formula & symmetry & case & theory & remark & result & experiment \\
\hline
HfSnS4 (hafnium tin sulfide) & Imma & (110) slab, 10.2 Å thick & HSE06@PBE & - & electron affinity 4.86 eV & - \\
ordered Zr0.25Hf0.25Ti0.5O2 & P-1 & - & PBE & - & energy of mixing from ZrTi3O8 and ZrHf3O8 in the C2/m structure 6.017 meV/atom & - \\
TaWS4 (tantalum tungsten sulfide) & Cm & sheet, 4 ML & PBE+D3(BJ) & - & cleavage energy 0.62 J/m² & - \\
ZrSn3Se8 (zirconium tin selenide) & P-3m1 & sheet, 1L & optB88-vdW & - & ionization energy 6.34 eV & - \\
ordered Ta0.25Nb0.75 & Fm-3m & - & LDA & - & density of states within about 0.2 eV of the Fermi level 1.421 states/eV per atom; mean Fermi velocity 5.516 10⁵ m/s & - \\
Cd2SeSO8 & Pm & Ag_Cd (site 2 of 2), 1-in-4 replacement & PBEsol & doubtful & net spin moment of the cell 0.333 μB; largest spin moment on one atom 0.147 μB & - \\
V2N & I41/amd & (110) surface, 5.6 Å film & PBEsol & - & surface energy 3.07 J/m² & - \\
In3As2Sb & I-4m2 & Sn_Sb, 1-in-5 replacement & r2SCAN+D3(BJ) & doubtful: it includes the strain energy of another functional's geometry & substitution energy 1.05 eV & - \\
intermetallic Mn3Ir & P63/mmc & (0001) slab, 8.0 Å thick & PBEsol & doubtful & density of states within about 0.2 eV of the Fermi level 1.175 states/eV per atom & - \\
In2B2AsP3 & Fmm2 & - & PBE & - & density of states within about 0.4 eV of the Fermi level 0.078 states/eV per atom; energy of mixing from InBAs2 and InBP2 in the P-4m2 structure 2.964 meV/atom & - \\
ordered Ba0.5Sr0.5F2 & R-3m & - & PBE & - & electron effective mass 0.50 electron masses & - \\
NbWS4 (niobium tungsten sulfide) & P-6m2 & N_S (next to 3 W), 1-in-16 replacement & PBE & - & density of states within about 0.4 eV of the Fermi level 0.402 states/eV per atom & - \\
Ga2AlSbAs2 & P3m1 & (11-20) surface, 6.2 Å film & SevenNet-0 (machine-learned potential) & - & surface energy 0.46 J/m² & - \\
W3MoTe8 & Pm & I substituting for Te (site 8 of 8), 1 in 16 & PET-OMat-S (machine-learned potential) & doubtful: it includes the strain energy of another functional's geometry & substitution energy -0.01 eV & - \\
α-quartz SiO2 & P3121 & (0001) surface, 16.4 Å film & PBE & - & electron affinity 4.51 eV & SiO2 (phase not stated): electron affinity 0.9 eV \\
Sc2Ge2Se2S3 & P3m1 & - & PET-OMat-S (machine-learned potential) & doubtful: it includes the strain energy of another functional's geometry & formation energy -1.04 eV per atom & - \\